Q: What does GGA-PBE give for orthorhombic CuZn3O4 (#38)?
A: The mean atomic volume is 12.3 Å³ per atom.

Q: What does HSE06@PBE give for an ultrathin sheet of PbBrI?
A: The calculated smallest direct gap is 3.802 eV.

Q: What does r²SCAN give for monoclinic ordered Zr0.5Ti0.5O2 (#11) (at 3 GPa) (remark: doubtful: the cell's symmetry or starting geometry may have kept it from a lower structure)?
A: The longest Ti bond length in the first coordination shell is 2.163 Å and the ΔV/V_0 is -5.327 %.

Task: estimate the GGA-PBE result for rhombohedral Bi2FeAlO6 (#146).
Answer: a 5.540 Å, c-axis length 13.85 Å, crystal density 8.077 g/cc, average nearest-neighbor distance 2.005 Å, shortest O–neighbor distance in the first coordination shell 1.896 Å and longest O bond length in the first coordination shell 2.011 Å